Compound & Space group & System & Functional & Remark & Result \\
\hline
orthorhombic ZrWZn & Imma & - & PBE & - & bulk modulus B0 156 GPa \\
ScNiSi & Pnma & - & r2SCAN & - & volumetric mass density 4.95 g/cm3; energy relative to competing phases -45 meV atom⁻¹; cohesive energy 5.36 eV/atom; DOS(EF) 0.43 per eV per atom \\
cubic HfPd₂Cd & Fm3̄m & - & r2SCAN & - & mean atomic volume 17.3 Å³/atom \\
orthorhombic tin(II) oxide & Cmce & - & r²SCAN+rVV10 & - & net magnetization 0.00 Bohr magnetons per atom \\
hexagonal Sr₃Ni₄O₁₂ & P6̄m2 & - & r²SCAN+U & the magnetic order is undecided & maximum local magnetic moment 0.47 μB; saturation magnetization 0.10 T; magnitude of the spin polarization at the Fermi level 95 %; energetic preference for ferromagnetism over the lowest-lying alternative ordering 2 meV per magnetic atom \\
monoclinic Hg₂CdO₂ & C2/m & gap: HSE06, wavelength: 589, thickness: 500 & r²SCAN with independent particles and HSE06's gap, at long wavelengths & - & zero-frequency IPA refractive index n(0) 2.69; long-wavelength birefringence in the independent-particle approximation 0.603 \\
orthorhombic BeZr₂O₂N₂ & P2₁2₁2 & - & r2SCAN & - & heat of formation -2.41 eV/atom \\
orthorhombic Ca₃Ga₂P₄ & Pnnm & - & DD-RSH-CAM with spin-orbit coupling & - & computed E_gap 1.43 eV \\